Within DFT (r2SCAN), interstitial sodium (Na$_{\mathrm{i}}$) in amorphous tellurium-oxygen (33.3 at.% Te and 66.7 at.% O) (mean over sites) (remark: the same calculation in HSE06 failed its lab check; a learned potential made the glass) is found to have a trap level E$_{t}$ − E$_{v}$ (+1/0) of 2.52 eV.

Within r2SCAN+rVV10, amorphous La$_{0.41}$Al$_{0.28}$Hf$_{0.17}$Si$_{0.14}$O$_{x}$ (remark: a learned potential made the glass; this method failed its lab check; its conductivities tend to be low) is found to have a harmonic (Allen-Feldman) thermal conductivity at 100 K of 0.371 W/(m·K), a harmonic (Allen-Feldman) thermal conductivity at 150 K of 0.508 W/(m·K), a harmonic (Allen-Feldman) thermal conductivity at 200 K of 0.605 W/(m·K), a harmonic (Allen-Feldman) thermal conductivity at 250 K of 0.674 W/(m·K), a harmonic (Allen-Feldman) thermal conductivity at 400 K of 0.782 W/(m·K) and a harmonic (Allen-Feldman) thermal conductivity at 500 K of 0.816 W/(m·K).

amorphous Ge$_{0.4}$Se$_{0.33}$Si$_{0.27}$ was studied in r2SCAN+rVV10 (remark: a learned potential made the glass), where its constant-volume specific heat (harmonic approximation, 100 K) equals 0.226 J g⁻¹ K⁻¹, its constant-volume specific heat (harmonic approximation, 150 K) equals 0.288 J g⁻¹ K⁻¹, its constant-volume specific heat (harmonic approximation, 200 K) equals 0.324 J g⁻¹ K⁻¹, its constant-volume specific heat (harmonic approximation, 250 K) equals 0.346 J g⁻¹ K⁻¹, its constant-volume specific heat (harmonic approximation, 300 K) equals 0.360 J g⁻¹ K⁻¹ and its constant-volume specific heat (harmonic approximation, 400 K) equals 0.375 J g⁻¹ K⁻¹.

amorphous W58B37Ta5 was studied in DFT (r2SCAN) (remark: a learned potential made the glass; not converged), where its Seebeck coefficient S at room temperature equals -0.3 uV/K.